PBEsol predicts that the (100) surface of YCoSn [Pnma] (3.6 Å film) has a density of states within about 0.2 eV of the Fermi level of 0.453 states/eV per atom.
HSE06 gives a (1 0 1)-oriented surface of TaNb4Ru5 [P4/m, #83] (11.2 Å thick film) a density of states within about 0.2 eV of the Fermi level of 0.479 states/eV per atom.
r2SCAN+SOC gives Au4Si [C2221] a density of states within about 0.2 eV of the Fermi level of 0.106 states/eV per atom.
r²SCAN predicts that a (110) thin film of GdHg (roughly 13 Å in thickness, outermost Gd sites occupied by La) has a density of states within about 0.2 eV of the Fermi level of 0.851 states/eV per atom, a spin polarisation near the Fermi level of 8.21 % and a largest spin moment on one atom of 7.461 μB.